First-principles data

monoclinic HfO2 in P21/c, P_{Hf}, with the pure elements as reservoirs
functional: rev-vdW-DF2 with HSE06 band edges
remark: not checked against measurements
formation energy with Fermi level in mid gap: 6.95 eV
most stable charge with Fermi level in mid gap: -1 e

GaN, Sb_{N}, net spin 1 μB at charge +1 and 0 μB at charge 0
functional: HSE06
transition level above valence band (+1/0): 0.96 eV
transition level below conduction band (+1/0): 2.25 eV

(101) face of alpha-cristobalite SiO2 carrying 4.9 hydroxyls per square nanometre as single silanols, O atom (in BClHO; bonded to H and B; accepting an H bond from O, donating an H bond to O) of the adsorbed product of the step O-BCl2* + H2O → O-BCl(OH)* + HCl (earlier: BCl3 binds at O-H and loses Cl as HCl), coverage 0.61 per nm²
functional: PBEsol ΔSCF on r2SCAN+rVV10 geometries
remark: its lab check passed, but had no case like this; the product may have lower forms
core-level O 1s binding energy (from the vacuum level of the adsorbate-free surface, calibrated to one measured line): 538.75 eV
core-level O 1s binding-energy shift (relative to the substrate's own line): 0.80 eV

on Ru(0001), the step Ru(cyclo-CCHCHCHCH)(C2H5)(CO)2(a) → Ru(C2H5)(CO)2(a) + cyclo-CCHCHCHCH(a)
functional: rev-vdW-DF2
remark: this method missed its lab check; a ligand is bound by another atom than usual
activation barrier from the adsorbed reactant: 1.14 eV

V_O defect in the interface region of a-SiO2 on a-InGaZnO4, 1.6 Å into the amorphous SiO2 from interface 1
functional: HISS
remark: one site in one model; one charge is only metastable; a nearby site is lower; a lower state of another sort isn't counted; the same calculation in HSE06 missed its lab check
transition level above valence band of amorphous InGaZnO4 (+2/+1): 5.76 eV

the gas-phase reaction MoO2Br2 + SiH3OSiOSiH3 → MoO2(SiBr(OSiH3)2)Br, second reactant: a molecular model of a twofold Si, which is a silylene; surface modeled: silica
functional: r2SCAN-D4//ωB97X-D3(BJ)
remark: not checked against measurements
transition-state enthalpy at 298 K (relative to the separated reactants, singlet path, step 2 of 2): -123.6 kJ/mol

a-In–Ga–Zn–O with cation ratio In:Ga:Zn = 3:1:2, Zn atom (neighbours O at 1.95, 1.96, 1.98 and 2.14 Å; H at 1.73 Å; nearest metal Ga at 2.88 Å; 1.73 Å from the defect) at interstitial H (charge 0; as H on metal; nearest metals Zn at 1.7 Å, In at 2.6 Å, In at 2.7 Å, Zn at 3.0 Å and Ga at 3.0 Å)
functional: HSE06 on r2SCAN geometries
remark: a learned potential made the glass; the structure isn't a minimum in HSE06; this form is never the stable one in HSE06
net s spin on the atom (in its PAW sphere): -0.006 electrons
net p spin on the atom (in its PAW sphere): 0.022 electrons
net d spin on the atom (in its PAW sphere): 0.065 electrons

GaAs (F-43m) with Si on 3.12% of the As sites (6.9×10²⁰ cm⁻³), periodic array of neutral dopants, at the undoped r2SCAN lattice, no spin-orbit coupling
functional: r2SCAN
remark: not checked against measurements
Fermi level below the valence band edge (undoped host with as many holes in jellium): 0.224 eV

the reaction HCl* → Cl* + H* on Mo(110) precovered with 10.7 O per nm², 1.12 nm² cell
functional: RPBE//rev-vdW-DF2
remark: an adsorbed state may be short-lived; the layer has a lower arrangement that the search missed; the saddle is mainly another motion than the bond's breaking
activation barrier from the adsorbed reactant: 0.44 eV

GaMe3 adsorbed on Si(100)-(2×1), with one NH2 and one H on each dimer, and every NH2 on the same side of the row, coverage 0.85 per nm², intact
functional: r2SCAN+rVV10
net Bader charge on the adsorbate: -0.11 e
vacuum level shift on adsorption: 0.62 eV

a-Ir65B35, melt-quenched, atoms at rest
functional: r2SCAN + Kubo-Greenwood on PBEsol geometries
remark: this method missed its lab check on glasses; a learned potential made the glass
residual resistivity: 139 μΩ cm

dissociation of adsorbed C2H2 into 2 adsorbed CH on the Hf/N-terminated HfN(100) surface
functional: harmonic transition-state theory on r2SCAN+rVV10//rev-vdW-DF2
remark: the same calculation in rev-vdW-DF2 missed its lab check on barriers; the program warned about an electronic state
log10 of the forward rate constant in s⁻¹ (200 °C): -14.8
log10 of the forward rate constant in s⁻¹ (300 °C): -10.0
log10 of the forward rate constant in s⁻¹ (400 °C): -6.6
log10 of the backward rate constant in s⁻¹ (300 °C, per site at unit coverages): 3.5
log10 of the reaction probability per collision from the gas (300 °C): -6.8

beta-Si3N4 in P63/m, Ti on Si's site next to a vacancy of N, charge -2, spin 1/2, on the N site with 3 Si at a mean 1.74 Å, about Cs symmetry, nucleus: N with 2 Si at 1.67 Å and 1 Ti at 2.01 Å, 2.01 Å from the atom with the most spin, mean of 2 alike
functional: HSE06
principal ¹⁴N hyperfine value (smallest in size): -2.39 MHz
principal ¹⁴N hyperfine value (middle in size): -2.80 MHz
principal ¹⁴N hyperfine value (largest in size): -3.67 MHz
core-polarization part of the isotropic ¹⁴N hyperfine coupling: 0.32 MHz

gas-phase ion-pair formation e⁻ + AsHMe → AsH⁻ + CH3⁺ + e⁻
functional: r2SCAN-D4//ωB97X-D3(BJ)
remark: not checked against measurements
thermochemical threshold energy at 0 K: 11.47 eV

pristine (010) facet of Pnma NiSi (smallest lattice constant b), C atom (bonded to 2 O, and to Si of the surface) of intact adsorbed CO2, coverage 0.89 per nm²
functional: r2SCAN ΔSCF on r2SCAN+rVV10 geometries
remark: its lab check passed, but had no case like this; the thin slab distorts; the surface is metastable, as it has a lower form
core-level C 1s binding energy (from the Fermi level, calibrated to one measured line): 286.58 eV

oxygen vacancy defect in an amorphous Al2O3 capacitor with top and bottom W(110) electrodes, 7.2 Å from the electrode's outer plane at interface 1, in the amorphous Al2O3, at a site bonded to 3 Al, 8.8×10¹³ per cm²
functional: r2SCAN
remark: one site in one model
charge state at the electrode's Fermi level: 0.00 e
shortest distance across the vacancy, Al-Al: 2.74 Å

aqueous oxidation of the Si-Si bond of SiH3-SiH3 (a cluster model of silicon) by H2SO5, 3 further explicit waters, etchant at 1 mol/L, its parts already together, one-step oxidation
functional: ωB97M-V/C-PCM//B3LYP-D4
remark: this method missed its lab check
Gibbs energy of the reactant complex relative to the separated reactants (25 °C): 30.2 kJ/mol
Gibbs energy of the transition state relative to the separated reactants (2 Si-O bonds form, Si-Si breaks, O-O breaks and 2 H transfers, 25 °C): 141.0 kJ/mol
Gibbs energy of the product complex relative to the separated reactants (25 °C): -481.4 kJ/mol

a-InGaZnO4 (low density, 5.53 g/cc), O atom (bonded to 4 In; 3.42 Å from the defect) at an O vacancy holding two H (charge +2; as one H on metal and a hydroxyl; the missing O was bonded to 2 In and 2 Zn; nearest metals In at 1.9 Å, In at 2.1 Å, Zn at 2.4 Å, Zn at 3.1 Å and Ga at 3.6 Å)
functional: r2SCAN
remark: such values missed their lab check; a learned potential made the glass
quadrupole coupling C_Q of ¹⁷O: 1.73 MHz
field-gradient asymmetry η: 0.48

alpha-Al2O3 in R-3c, Sb_{Al}, net spin 1 μB at charge -1 and 0 μB at charge -2
functional: DD-r2SCAN
remark: such values missed their lab check
vertical emission energy if radiative (electron capture at charge -1): 0.50 eV
vertical photoionization energy (electron release from charge -2): 3.73 eV
vertical emission energy if radiative (hole capture at charge -2): 6.42 eV
vertical photoionization energy (hole release from charge -1): 9.65 eV

4H-SiC slab with SiO2-covered polar surfaces, Si atom (bonded to 1 N at 1.67 Å and 3 C at 1.89 to 1.90 Å; bonded to the added N; 5.7 Å into the 4H-SiC from the interface at the Si face (0001) of 4H-SiC) at a C vacancy with 3 N in place of 3 Si beside it (charge -3; 3.8 Å into the 4H-SiC from the interface at the Si face (0001) of 4H-SiC) in a stack
functional: HSE06 ΔSCF
remark: atoms' shifts narrowly missed their lab check; one small model of the interface; includes a wider rearrangement of the stack; atoms move off their sites; the frozen core made Si's shifts 12% too large in test molecules
core-level Si 2p binding-energy shift (relative to the same atom without the defect): -0.96 eV

reaction Al(CH3CH(CH2)CH3)(EtCp)* → Al(CH3CH(CH2)CH3)* + (EtCp)* on Al/Ir-terminated IrAl(110)
functional: r2SCAN+rVV10//rev-vdW-DF2
remark: this method puts whole depositions too far uphill
reaction energy (each species adsorbed separately): 0.12 eV

added Na atom in a-SrTiO3, charge +1, Fermi level at mid-gap, mean over cells' lowest sites
functional: HSE06 on r2SCAN geometries
remark: not checked against measurements; a learned potential made the glass
solution energy (against a free Na atom): -2.77 eV

surface reaction SiF2N(CH3)2_ads → N(CH3)2_ads + SiF2_ads on Mo3Si(110), Si termination
functional: harmonic transition-state theory on r2SCAN+rVV10//rev-vdW-DF2
remark: the same calculation in rev-vdW-DF2 missed its lab check on barriers
log10 of the forward rate constant in s⁻¹ (200 °C): 3.9
log10 of the forward rate constant in s⁻¹ (300 °C): 5.6
log10 of the forward rate constant in s⁻¹ (400 °C): 6.8
log10 of the backward rate constant in s⁻¹ (300 °C, per site at unit coverages): 11.0

a-In–Ga–Zn–O with cation ratio In:Ga:Zn = 5:1:6, Zn atom (neighbours O at 1.95, 1.96 and 1.97 Å; H at 1.75 and 1.85 Å; nearest metal Zn at 3.01 Å; 1.75 Å from the defect) at an O vacancy holding two H (charge +1; as two H on metals; the missing O was bonded to 4 Zn; nearest metals Zn at 1.8 Å, Zn at 1.9 Å, Zn at 1.9 Å, Zn at 2.1 Å and Ga at 3.5 Å)
functional: LAK on r2SCAN geometries
remark: a learned potential made the glass; the structure isn't a minimum in HSE06; this form is never the stable one in HSE06
net s spin on the atom (in its PAW sphere): -0.011 electrons
net p spin on the atom (in its PAW sphere): -0.008 electrons
net d spin on the atom (in its PAW sphere): 0.071 electrons

the gas-phase dissociative electron attachment e⁻ + Si(O)Me2 → Si(O)Me + CH3⁻
functional: PBE0-D3(BJ)//ωB97X-D3(BJ)
remark: not checked against measurements
thermochemical threshold energy at 0 K: 3.61 eV

reaction Ir(MeCp)(chd)* + H* → Ir(chd)* + MeCpH* on Ir(211), MeCpH: 1-methylcyclopentadiene, chd: 1,3-cyclohexadiene
functional: rev-vdW-DF2
remark: this method missed its lab check; the saddle is only one stage's, and another may be higher; DFT didn't follow the whole path
activation barrier from the separately adsorbed reactants: 2.18 eV

one Zr atom on suspended graphene with a V2 defect whose 4 dangling-bond atoms are exchanged alternately for N and O
functional: rev-vdW-DF2 on r2SCAN+rVV10 geometries
remark: not checked against measurements; a trap on the path costs more to leave; assumes that the spin changes freely; leaving the opening costs more
barrier to pass through the sheet from where it lands: 2.64 eV

SiF2N(CH3)2* → N(CH3)2* + SiF2* on Si-terminated IrSi(011) (lattice parameters b < a < c)
functional: optB88-vdW//rev-vdW-DF2
remark: the same calculation in rev-vdW-DF2 missed its lab check
activation barrier from the adsorbed reactant: 0.55 eV

near-interface trivalent silicon (two Si back bonds, one O back bond), HfSiO4 on Si(001), 0.6 Å into the Si from interface 2, the lower (001) face of Si against HfSiO4, total charge 0, reaction: Si• + H2 → Si-H + H
functional: RPBE
remark: one path at one site in one model; the released atom ends up bonded, not free; the same calculation in HSE06 missed its lab check
energy of the initial state relative to the neutral dangling bond alone and H2 in the gas: 0.42 eV
energy of the transition state relative to the neutral dangling bond alone and H2 in the gas: 1.11 eV
energy of the final state relative to the neutral dangling bond alone and H2 in the gas: 0.29 eV
reaction energy from separated reactants to separated products: 1.34 eV

Sn-O bond breaking (Sn-oxo resist model cluster: Sn(OH)3-OSn(OH)2CH3, reagent: H3PO4, solvent: water), 3 further explicit waters, etchant at 1 mol/L, a path on which the metal first binds the new group
functional: B3LYP-D4/C-PCM
remark: this method missed its lab check; rough, as its top isn't a saddle; the metal has fewer neighbors than in many solids, so may react far more easily than its film; the metal may hold too few waters; ωB97M-V's barriers on metals are below measured ones; forms with a further bridge, which can be much lower, were left out
Gibbs energy rise at 25 °C (between the two points that set ωB97M-V's barrier): 49.7 kJ/mol

Pb2ZrTiO6 in R3m, Ce on Pb's site, on the 3a site with 9 O neighbours at a mean 2.77 Å
functional: DD-RSH-CAM
remark: a further charge may be stable; not checked against measurements
highest stable charge: 2 e
lowest stable charge: 0.00 e

rutile TiO2 with 1 Ti replaced by Al and 1 interstitial hydrogen in a supercell of 8 formula units, lowest arrangement found, (110) film clamped to the lattice of MoO2, space group P1
functional: PBEsol
remark: not checked against measurements
strain energy relative to the stress-free cell: 147.9 meV per formula unit
mean in-plane stress (positive if tensile): -6.7 GPa
strain imposed on the film's plane through the basal lattice constant (positive if tensile): 5.64 %
strain imposed on the film's plane through lattice constant c (positive if tensile): -5.50 %